Computed values

crystal & space group & case & theory & remark & result \\
\hline
additional potassium atom in the amorphous InGaZnO$_{4}$ matrix & - & charge +1, mean over cells' lowest sites & DFT (r2SCAN) & this method missed its lab check; a learned potential made the glass & nearest-neighbor distance of K 2.52 Å \\
additional potassium atom in the amorphous Zn$_{2}$SiO$_{4}$ matrix & - & charge +1, mean over cells' lowest sites & DFT (r2SCAN) & this method missed its lab check; a learned potential made the glass & nearest-neighbor distance of K 2.51 Å \\
K atom inserted into amorphous SiBCN containing 8% H & - & charge +1, mean over cells' lowest sites & DFT (r2SCAN) & this method missed its lab check; the glass is a bond-switching model; the guest binds to a flaw of the glass in some cells & nearest-neighbor distance of K 2.86 Å \\
atomic K incorporated interstitially in silicon-rich a-SiN:H ([H] = 13 at.%) & - & charge +1, mean over cells' lowest sites & DFT (r2SCAN) & this method missed its lab check; the glass is a bond-switching model & nearest-neighbor distance of K 2.44 Å \\
Si & Fd-3m & interstitial K at the Lomer edge dislocation, Burgers vector 1/2⟨110⟩, line along ⟨110⟩, glide plane (001), core structure: 5/7 ring, one defect per 15.4 Å of line & DFT (r2SCAN) & the crystal between the cell's cores is strongly sheared & nearest-neighbor distance of K at the dislocation core, charge state +1 2.88 Å; Löwdin atomic charge of K at the dislocation core (defect charge state +1) 0.82 e; separation between the most favourable binding site and the centre of the dislocation core in charge state +1 0.4 Å; excess Voronoi cell volume in the defect-free core at its preferred segregation site (charge state +1) 8.1 % \\
one K interstitial in carbon-doped oxide (SiCOH) with a methyl-to-Si ratio of 1/3 & - & charge +1, mean over cells' lowest sites & DFT (r2SCAN) & this method missed its lab check; the glass is a bond-switching model & nearest-neighbor distance of K 2.77 Å \\
additional potassium atom in the amorphous ZrSiO$_{4}$ matrix & - & charge +1, mean over cells' lowest sites & DFT (r2SCAN) & this method missed its lab check; a learned potential made the glass & nearest-neighbor distance of K 2.62 Å \\